First-principles data

bare Mo(110), surface Mo atom (bonded to 10 Mo, and to C and F of the adsorbate; level with the adsorbate-free surface's top heavy atom; one of 3 alike) beside reacted hexafluorobutadiene (split into C4F4 (on Mo) and 2 × F (on Mo)), coverage 0.89 per nm² / r2SCAN on r2SCAN+rVV10 geometries (remark: other products may be lower) / Bader effective charge of molybdenum in the ground state 0.47 e / Mo Bader charge (core-hole state, incl. hole charge) 0.03 e / difference between the highest and lowest initial-state Mo 3d5/2 shifts of like atoms 0.08 eV